PBEsol ΔSCF on r2SCAN+rVV10 geometries predicts that an N atom (in C10H29N5Ta; bonded to 2 C and Ta; N-C 1.45 to 1.46 Å, N-Ta 2.06 Å; one of 2 alike) of reacted Ta(NMe2)5 (split into C8H23N4Ta (on N and Si), H (on N) and C2H6N (on Si)) on bare β-Si3N4(0001) (coverage 0.67 per nm²) (remark: its lab check passed, but had no case like this; the surface is metastable, as it has a lower form; other products may be lower) has a N 1s core ionization energy (relative to the vacuum level of the surface with no adsorbate, calibrated using one experimental peak) of 404.13 eV and an E$_B$(N 1s) − E$_B$(substrate N 1s) of 1.32 eV.